Compound & Space group & System & Functional & Result \\
\hline
MoAs2 & C2/m & +3.6% biaxial strain in the (001) plane, other dimensions held & DFT-HSE06 & density of electronic states g(E) within roughly 0.2 eV on either side of the Fermi level 0.295 states/eV per atom \\
PtTiGe & P4/nmm, No. 129 & +2.25% biaxial strain in the (001) plane, other dimensions held & DFT-HSE06 & density of electronic states g(E) within roughly 0.2 eV on either side of the Fermi level 0.250 states/eV per atom \\
Al$_{5}$Cu$_{2}$NiIr$_{2}$ & Cm, No. 8 & on the lattice of Co2NiCu2Al5 & HSEsol & density of electronic states g(E) within roughly 0.2 eV on either side of the Fermi level 0.285 states/eV per atom \\
Pd2B & I4/mcm & - & DFT-HSE06 & density of electronic states g(E) within roughly 0.2 eV on either side of the Fermi level 0.304 states/eV per atom \\
Fe$_{2}$NpSi$_{2}$ & I4/mmm, No. 139 & +3% biaxial strain in the (001) plane & DFT (LDA) & density of electronic states g(E) within roughly 0.2 eV on either side of the Fermi level 2.327 states/eV per atom; spin polarization ratio near the Fermi energy 73.64 %; largest local spin magnetic moment μ$_{spin}$ 3.132 Bohr magnetons \\
Mn$_{2}$Sr$_{2}$CP$_{2}$ & C2/m, No. 12 & - & DFT-PBEsol & density of electronic states g(E) within roughly 0.2 eV on either side of the Fermi level 0.638 states/eV per atom \\
SbTe$_{3}$ & Cmcm, No. 63 & - & DFT-r2SCAN & density of electronic states g(E) within roughly 0.2 eV on either side of the Fermi level 0.468 states/eV per atom \\
TaNbInB & P-3m1 & - & DFT-PBEsol & density of electronic states g(E) within roughly 0.2 eV on either side of the Fermi level 0.253 states/eV per atom; polycrystalline shear modulus in the Voigt-Reuss-Hill approximation 97.36 GPa; E$_{VRH}$ 243.8 GPa; elastic stiffness coefficient c$_{11}$ 282.6 GPa; elastic stiffness coefficient c$_{12}$ 110.8 GPa; elastic stiffness coefficient c$_{13}$ 103.2 GPa \\
δ′-dititanium nitride & - & - & DFT-HSE06 & density of electronic states g(E) within roughly 0.2 eV on either side of the Fermi level 0.280 states/eV per atom \\
Ni2AuSn2 & P3m1 & - & DFT-HSE06 & density of electronic states g(E) within roughly 0.2 eV on either side of the Fermi level 0.275 states/eV per atom \\
NbPb2S5Se & P3m1 & on the lattice of NbSn2S5Se & DFT-HSE06 & density of electronic states g(E) within roughly 0.2 eV on either side of the Fermi level 0.233 states/eV per atom \\
BiSc$_{3}$O & Pm$\bar{3}$m, No. 221 & on the lattice of Sc3InO & DFT-PBEsol & density of electronic states g(E) within roughly 0.2 eV on either side of the Fermi level 1.082 states/eV per atom \\